Relaxed structures from a DFT study of one impact of a neutral 25 eV Ar atom on Si(111), with one H on each top Si atom; incident along the normal, aimed at a point 0.1 Å from the highest Si atom, on a line that passes 0.10 Å from H 1.5 Å above the top and 0.10 Å from Si at the top

They can include metastable forms, forms that only their symmetry keeps from distorting, and reference structures, such as a clean host or a free molecule. Many lattices were held, and may come from another functional. Learned potentials proposed many of the starting structures, and made any amorphous part.

A slab after an impact (17 H and 72 Si atoms, net moment 1 μB), relaxed in r2SCAN with the first 27 atoms held:
89
Lattice="5.7655 9.9861 0 -11.531 0 0 0 0 27.2" pbc="T T F"
H -9.609 1.11 2
H -5.766 1.11 2
H -1.922 1.11 2
H -7.687 4.438 2
H -3.844 4.438 2
H 0 4.438 2
H -5.766 7.767 2
H -1.922 7.767 2
H 1.922 7.767 2
Si -9.609 1.11 3.496
Si -5.766 1.11 3.496
Si -1.922 1.11 3.496
Si -7.687 4.438 3.496
Si -3.844 4.438 3.496
Si 0 4.438 3.496
Si -5.766 7.767 3.496
Si -1.922 7.767 3.496
Si 1.922 7.767 3.496
Si -7.687 0 4.28
Si -3.844 0 4.28
Si 0 0 4.28
Si -5.766 3.329 4.28
Si -1.922 3.329 4.28
Si 1.922 3.329 4.28
Si -3.844 6.657 4.28
Si 0 6.657 4.28
Si 3.844 6.657 4.28
Si -9.607 3.321 6.643
Si -5.747 3.333 6.631
Si -1.932 3.335 6.631
Si -7.669 6.665 6.63
Si -3.841 6.652 6.623
Si -0.014 6.663 6.632
Si -5.764 9.959 6.634
Si -1.917 9.961 6.634
Si 1.925 9.983 6.631
Si -7.648 2.189 7.425
Si -3.838 2.204 7.436
Si -0.029 2.186 7.43
Si -5.758 5.544 7.425
Si -1.926 5.545 7.429
Si 1.927 5.58 7.429
Si -3.84 8.86 7.434
Si 0.012 8.872 7.438
Si 3.839 8.87 7.435
Si 1.924 3.363 9.195
Si -7.595 2.16 9.828
Si -3.835 2.216 9.788
Si -0.082 2.168 9.831
Si -5.75 5.539 9.773
Si -1.92 5.537 9.774
Si 1.925 5.648 9.836
Si -3.837 8.848 9.787
Si -0.007 8.851 9.792
Si 3.867 8.855 9.789
Si -3.833 4.424 10.601
Si -5.755 7.744 10.609
Si -1.918 7.743 10.605
Si -5.688 1.04 10.657
Si -1.982 1.037 10.661
Si -9.604 1.062 10.656
Si -7.638 4.451 10.697
Si -0.037 4.455 10.709
Si 1.935 7.86 10.667
Si -3.828 4.401 12.947
Si -5.747 1.104 13.002
Si -1.916 1.108 13.006
Si -9.591 1.275 12.99
Si -7.958 4.194 13.006
Si 0.304 4.205 13.013
Si -5.779 7.725 12.962
Si -1.883 7.729 12.956
Si 1.923 7.721 13.013
Si -5.826 3.374 13.623
Si -1.831 3.378 13.616
Si -7.702 6.494 13.65
Si 0.016 6.494 13.641
Si -11.483 0.01 13.676
Si -7.712 0.004 13.669
Si -3.827 6.628 13.669
Si 1.935 9.954 13.752
H -5.788 3.358 15.122
H -1.862 3.371 15.116
H -7.679 6.546 15.147
H -0.004 6.544 15.138
H -3.828 6.626 15.165
H -5.723 9.973 15.172
H -1.941 9.971 15.165
H 1.93 9.981 15.247
